Calculated properties

[r²SCAN with HSE06 band edges] Sc5Pb3/aluminum nitride (000-1) contact (remark: this method failed its lab check): barrier height ΦBn = 1.80 eV, barrier height ΦBp = 3.81 eV
[r²SCAN with HSE06 band edges] molybdenum disilicide/diamond(110) contact (remark: this method failed its lab check): barrier height ΦBn = 4.29 eV, barrier height ΦBp = 1.00 eV
[r²SCAN+rVV10 with HSE06 band edges] iridium(110)/aluminum nitride (11-20) Schottky contact (remark: this method failed a lab check: a barrier's change between two metals on one substrate): barrier height ΦBn = 3.14 eV, barrier height ΦBp = 2.51 eV
[r²SCAN+rVV10 with HSE06 band edges] monolayer platinum ditelluride on an antimony(01-12) electrode (remark: this method failed a lab check: a barrier's change between two contacts, against spectra): barrier height ΦBn = 0.544 eV, barrier height ΦBp = 0.107 eV